*(CH3)3CNH2 → *CH3C(CH2)(CH3)NH2 + *H on NH*-precovered Rh(111), 7.9 NH* nm⁻² (supercell area of 1.01 nm²) was studied in harmonic transition-state theory on r2SCAN+rVV10//rev-vdW-DF2 (remark: the same calculation in rev-vdW-DF2 missed its lab check on clean surfaces' barriers; the layer rearranges into a higher form than its reference, and a lower one may exist; the slab's lower magnetic state isn't used; may be too fast, as any rise to the separated fragments isn't counted), where its base-10 logarithm of the forward reaction rate constant in s⁻¹ at 200 °C equals -1.4, its base-10 logarithm of the forward reaction rate constant in s⁻¹ at 300 °C equals 0.8, its base-10 logarithm of the forward reaction rate constant in s⁻¹ at 400 °C equals 2.4 and its base-10 logarithm of the reaction probability per incident gas molecule at 300 °C, if not blocked by the layer equals -10.7. The complex formed by a nitrogen-on-oxygen substitution and an yttrium-site vacancy in C-type yttria (ground-state structure at each charge state q) was studied in DD-r2SCAN (remark: not checked against measurements), where its defect relaxation volume for q = 0 equals 4.2 Å3. Within DD-PBE0 on HSE06 geometries, the complex formed by a nitrogen-on-carbon substitution and a carbon-site vacancy in β-silicon carbide (3C polytype, charge 0, spin 1/2, about Cs symmetry, nucleus: C with 4 Si at 1.87 to 1.89 Å, 1.87 Å from the atom with the most spin, mean of 2 alike) is found to have a ¹³C Fermi contact term a of 13.1 MHz, an axial component b of the carbon-13 hyperfine tensor (A∥ = a + 2b) of 2.24 MHz and a net unpaired spin inside the atomic Voronoi polyhedron of 0.021 electrons. Within r²SCAN, a freestanding 0.52 nm (100) film of niobium arsenide (I4_1md, no. 109) (3 monolayers) (remark: not checked against measurements; magnetic here, unlike the bulk, perhaps spuriously) is found to have a formation energy per atom relative to the parent bulk crystal at 0 K of 1.016 eV per atom and a surface excess energy based on nominal area at 0 K of 2.39 J/m2. The reaction RuCpEt(CO)2 → Ru(C5H5)Et(CO)* + CO (RuCpEt(CO)2 = dicarbonyl(cyclopentadienyl)(ethyl)ruthenium) at a full inhibitor layer of (dimethylamino)trimethylsilane (bound by SiMe3(NMe2) + H* → SiC3H9* + C2H7N; 2.8 per nm²) on a-SiO2 (4.1 OH/nm²) (1.45 nm² supercell, gas pressure 10 Pa) was studied in transition-state theory on optB88-vdW//r2SCAN+rVV10 (remark: not checked against measurements; from a constrained structure, not a true saddle; one patch of a glass that a learned potential made; the slab has a lower form; with estimated vibrations), where its log10 of the first-order rate constant for reaction of the adsorbed species, in s⁻¹, at 250 °C equals -31.8. A Ga atom (neighbours O at 1.81, 1.82, 1.87 and 1.92 Å; nearest metal Zn at 2.88 Å; 4.72 Å from the defect) at an O vacancy (charge +1; the missing O was bonded to 1 In, 1 Ga and 1 Zn; nearest metals In at 2.3 Å, Zn at 2.6 Å, Zn at 2.8 Å, Ga at 2.9 Å and In at 3.1 Å) in low-density amorphous InGaZnO4 (5.24 g/cm³) was studied in r²SCAN (remark: a learned potential made the glass; it may ionize in a larger cell; this form is never the stable one in HSE06), where its N_s↑ − N_s↓ in the atom's PAW sphere equals 0.005 electrons, its spin-up minus spin-down p occupancy of the atom's PAW sphere equals 0.004 electrons and its d-projected spin population within the atomic PAW sphere equals 0.001 electrons. interstitial O in a stack of amorphous SiO2 between Ru(0001) electrodes with 1.1 more O per nm² (3.5 Å inside the electrode from interface 1, 10.5×10¹³ per cm²) was studied in GGA-PBEsol (remark: one site in one model; not checked against measurements), where its formation energy at the metal gate Fermi level, chemical potential from O2 molecules equals 0.93 eV. gadolinium-doped tetragonal Hf0.5Zr0.5O2 (space group P42/nmc) with Gd on 6.25% of its cation sites and compensating vacancies on 1.56% of its O sites (zero pressure, one Hf15Zr15Gd2O63 SQS) was studied in HSE (remark: not checked against measurements; the tetragonal cell is distorted, and is tetragonal only on average; the cell is held, and may deform if free), where its orientationally averaged ε_∞ equals 4.53. Within optB88-vdW//r2SCAN+rVV10, the reaction Hf(NMe2)4 → Hf(NMe2)3* + NMe2* (Hf(NMe2)4 = tetrakis(dimethylamido)hafnium) at a full inhibitor layer of methanethiol (bound by MeSH → CH3S* + ½ H2; 6.3 per nm²) on clean (0001) surface of ruthenium (surface cell area 1.57 nm²) (remark: not checked against measurements; an unconfirmed saddle; the inhibitors move aside, over an unknown barrier) is found to have a transition-state level, with the zero of energy at the separated reactants of 1.65 eV, an E_a from the adsorbed state of 2.50 eV and an E_TS(inhibited) − E_TS(uninhibited), each at its best site of 4.21 eV. Within GGA-PBEsol, the fcc Cu(111) / 1 atomic plane of bcc W(110) / fcc Cu(111) junction (bottom layer first, near-coincidence cell with 9, 7 and 9 surface unit cells, strain no more than 1.7%, twist angles between neighbouring crystals' close-packed directions θ_1 = 7°, θ_2 = 7°, parallel lead orientations (no twin)) (remark: the same calculation in r2SCAN missed its lab check; an idealized interface) is found to have an adhesion energy of the W/upper Cu interface of 4.33 J/m2. Pca2₁ HfO2 with 6.25% Sc on cation sites and 3.12% F on anion sites (0 GPa, one Hf30Sc2O62F2 quasirandom supercell, lowest of the unconstrained ferroelectric switching paths found, 32 formula units) was studied in r²SCAN (remark: not checked against measurements), where its energy barrier for polarization reversal equals 55.9 meV per formula unit. V_O defect in amorphous In-Ga-Zn oxide, In/Ga/Zn = 4/2/3 (O environment 3In + 1Zn, 4-site mean) was studied in HSE (remark: a learned potential made the glass; probably too shallow; leaves out levels buried in the valence band; some of its traps are shallow in r2SCAN, and may ionise in a larger cell), where its E_d − E_C (filled KS defect level), q = 0 equals -0.76 eV.